Simulation summary

formula & space group & case & method & remark & formation energy from the elements [eV per atom] & experiment \\
\hline
Zr$_{3}$Ga$_{2}$ & No. 127 & - & PET-OMAD-S (machine-learned potential) & - & -0.59 & - \\
YAl$_{4}$N$_{5}$ & No. 12 & - & r2SCAN meta-GGA & - & -1.37 & - \\
In$_{6}$TeS$_{5}$ & - & freestanding sheet & PET-OMAD-S (machine-learned potential) & - & -0.47 & - \\
La3Sn & Pm-3m & - & PET-OMat-S (machine-learned potential) & - & -0.48 & - \\
Al$_{3}$BN$_{4}$ & - & freestanding sheet & r2SCAN meta-GGA & - & -0.97 & - \\
FeB-type YNi & - & - & r2SCAN meta-GGA & doubtful: it includes the strain energy of another functional's geometry & -0.40 & - \\
β-YPS & No. 12 & - & DFT (PBE) & - & -3.22 & - \\
Hf$_{3}$Si$_{3}$N$_{8}$ & No. 146 & - & PET-OMAD-S (machine-learned potential) & - & -1.28 & - \\
SnPb$_{3}$S$_{4}$ & No. 221 & - & SevenNet-l3i5 (machine-learned potential) & - & -0.51 & - \\
Li2SbNbO6 & R-3 & - & rSCAN & doubtful: it includes the strain energy of another functional's geometry & -2.30 & - \\
silver metaniobate & No. 167 & - & MACE-MPA-0 (machine-learned potential) & - & -1.46 & - \\
AsSbSeTe2 & R3m & - & r2SCAN meta-GGA & doubtful: it includes the strain energy of another functional's geometry & -0.09 & - \\
scandium orthotantalate & No. 36 & - & revPBE & doubtful: it includes the strain energy of another functional's geometry & -2.92 & - \\
InC & No. 194 & - & PET-MAD-S 1.6 (machine-learned potential) & - & 1.29 & - \\
Ga$_{2}$Al$_{2}$NAsP$_{2}$ & No. 8 & - & DFT (PBE) & - & -0.49 & - \\
TiIn & No. 123 & - & PET-OMAD-S (machine-learned potential) & - & -0.21 & - \\
Ni$_{2}$GaBi & No. 26 & - & RPBE & doubtful: it includes the strain energy of another functional's geometry & 0.07 & - \\
In$_{4}$TeSe$_{2}$S & No. 6 & - & PBE+D3(BJ) & - & -0.44 & - \\
TiPtSi$_{2}$ & No. 31 & - & DFT (PBEsol) & - & -0.66 & - \\
Pb2SnSiCl12 & C2 & - & PBE+D3(BJ) & - & -1.15 & - \\
Te3Se5 & Pm-3m & - & PET-OMAD-S (machine-learned potential) & - & 0.05 & - \\
copper indium ditelluride & No. 156 & - & RPBE & doubtful: it includes the strain energy of another functional's geometry & -0.26 & CuInTe2 (I-42d): formation enthalpy = -107.1 kJ/mol \\
MgZn2Si3N6 & P31m & - & DFT (PBEsol) & doubtful: it includes the strain energy of another functional's geometry & -0.68 & - \\
GeSiP$_{2}$ & No. 8 & - & BLYP & doubtful: it includes the strain energy of another functional's geometry & 0.20 & - \\